Computed values

Formula  Symmetry  Functional  Real part of the dielectric function at 633 nm  ε_2 at 633 nm
orthorhombic ScWSi  Pnma  DFT (r2SCAN)  8.3  19